crystal, space group, case, method, result
AuScO2, R-3m, -, DFT (r2SCAN), "electronic permittivity 6.62; lowest optical vibration at Γ 113 cm⁻¹; highest vibration at Γ, with the longitudinal shift 696 cm⁻¹"
ThPd2Ge2, I4/mmm, -, anisotropic Eliashberg theory in r2SCAN, superconducting temperature by anisotropic Eliashberg theory in r2SCAN 0.9 K
Ba2TiO4 (dibarium titanate), Cmcm, -, "r2SCAN+rVV10, harmonic", "lowest optical phonon at Γ (negative if imaginary) by r2SCAN 48 cm⁻¹; highest phonon at Γ without the LO shift by r2SCAN 597 cm⁻¹; lowest phonon among the waves that double the cell (negative if imaginary) by r2SCAN 31 cm⁻¹; most imaginary phonon (negative, or 0 if there is none) by r2SCAN 0 cm⁻¹; top of the phonon spectrum by r2SCAN 743 cm⁻¹; mean phonon frequency by r2SCAN 281 cm⁻¹"
celestite (strontium sulphate), -, -, hybrid DFT (HSE06), net magnetic moment 0.00 μB per atom
AuSb8, P-1, "wavelength: 633, thickness: 10", DFT (r2SCAN), mean absorption of a small sphere in water from 400 to 700 nm 8.4 μm² per μm³; mean absorption of a small sphere in water from 700 to 1350 nm 2.3 μm² per μm³; mean ε2 of the transitions between bands from 800 to 2500 nm 43.9
BaCuSb2, P4/nmm, -, "r2SCAN+rVV10, from the optical spectrum", plasma energy of the free electrons 4.80 eV
Cs2Ga2As2O7, P-3m1, -, hybrid DFT (HSE06), computed band gap 5.47 eV
PdGeS3, C2/m, -, r2SCAN+rVV10, formation energy -0.43 eV per atom